Formula  System  Theory  Remark  Result
Ni:HfO2 in the non-polar Pbcn phase, with Ni on 3.12% of cation sites and compensating V_O on 1.56% of O sites  fully relaxed, single Hf31NiO63 SQS  HSE06 on r2SCAN+rVV10 geometries  not checked against measurements  theoretical band-gap energy (counting any defect levels) 4.46 eV
polar orthorhombic (Pca21) ZrO2 with Y on 12.5% of the cation sites, Ce on 6.25% of the cation sites and compensating vacancies on 3.12% of the O sites  stress-free, one quasi-random Zr26Y4Ce2O62 cell, uniform polarization reversal through the tetragonal structure  HSE06 on r2SCAN+rVV10 geometries  the polar phase is strongly distorted; includes an atom's hop to another site  theoretical band-gap energy (at the transition state) 3.61 eV
polar orthorhombic (Pca21) HfO2 with Bi on 12.5% of the cation sites and compensating vacancies on 3.12% of the O sites  stress-free, one Hf28Bi4O62 SQS, homogeneous ferroelectric reversal, oxygen shifting across the cation planes via the Pbcm phase  HSE06 on r2SCAN+rVV10 geometries  -  theoretical band-gap energy (at the transition state) 3.62 eV
tetragonal (P42/nmc) ZrO2 with Sr on 6.25% of the cation sites and compensating vacancies on 3.12% of the O sites, with the dopants filling adjacent cation planes in turn, normal to the polar phase's b axis  stress-free, Zr30Sr2O62 cell  LDA  not checked against measurements  theoretical band-gap energy (counting any defect levels) 3.66 eV